Computed values

Calculations on Mo$_{3}$VN$_{4}$ (space group P-6m2) (under +1.2% shear between [0001] and [1-100]) with DFT-PBEsol yield a bulk resistivity at room temperature of 18.3 micro-ohm cm.

Calculations on TiSc$_{3}$N$_{4}$ (space group Cmmm) with DFT (r2SCAN) yield a bulk resistivity at room temperature of 14.9 micro-ohm cm.